Computed values

r²SCAN predicts that Pd in Cu has a slope of the stacking-fault energy of 1.20 mJ/m² per at.%, a stacking-fault energy of the pure metal of 51.1 mJ/m² and a volume added per dissolved atom of 4.03 Å³.